First-principles data

| formula | symmetry | case | functional | remark | result |
|---|---|---|---|---|---|
| BaSrTi2O6 | P4/mmm | [001] axis strained uniaxially by +1% | PBE | - | volume per atom 12.7 Å3/atom |
| GaSe | - | 2D form | LDA | - | calculated band gap 2.16 eV |
| B12PbSn | P4/mmm | - | PBE | doubtful | electron effective mass 0.27 m_e |
| TlGaSb2 | P4/mmm | - | PET-OMat-S (machine-learned potential) | doubtful: it relaxed to a cell whose proportions differ from the given one's by over 8% | elastic stiffness c11 56.31 GPa; elastic stiffness c12 61.25 GPa; elastic stiffness c13 19.67 GPa; elastic stiffness c33 50.92 GPa; elastic stiffness c44 9.37 GPa |
| NaCl-type CaTe | - | [001] axis strained uniaxially by +2% | PBEsol | - | min. optical phonon freq. at Γ (imag. as negative) 138.2 cm-1 |
| K2AgI3 | P-3m1 | - | HSE06@PBE | - | calculated band gap 3.59 eV |
| GaAl2BN4 | P3m1 | - | PBEsol | - | calculated lowest direct bandgap 3.404 eV |
| BiSb3Se6 | - | 2D form | HSE06@PBE | - | calculated band gap 1.04 eV |
| B2NP | P-6m2 | - | PBE+D3(BJ) | - | electron effective mass 0.11 m_e |
| Al3BP2As2 | Pmm2 | - | MACE-MPA-0 (machine-learned potential) | - | Debye temperature from elastic constants 434.7 K |
| CrTiCN | Cm | +0.75% equibiaxial strain in (001) | PBEsol | - | longest N bond length in the first coordination shell 2.108 Å; relative change in the (001) interplanar spacing -0.432 % |
| Y2ScInN4 | I4/mmm | +1% biaxial strain in the (110) plane | PET-OMAD-S+D3(BJ) (machine-learned potential) | without LO-TO splitting | highest-frequency Γ mode without LO–TO splitting 517 cm-1 |